Simulation summary

compound & case & theory & remark & highest occupied level of the slab (before the step, relative to vacuum) [eV] & lowest unoccupied level of the slab (before the step, relative to vacuum) [eV] \\
\hline
a-SiO2 with a free-OH surface coverage of 1.4 groups/nm² & etch step (*O)3Si(OH) + HF(g) + HF(g) → (*O)2SiF(OH) + *OH + HF(g) (HF breaking the Si-O back bond, with a second HF as the proton's relay), at the Si that starts bonded to O at 1.62, O at 1.64, O at 1.64 and O at 1.66 Å, whose 1.66 Å bond breaks, 1.45 nm² cell & r²SCAN+rVV10 & one patch of a glass that a learned potential made; one site of one small amorphous model; the surface is metastable, as it has a lower form & -8.00 & -2.21 \\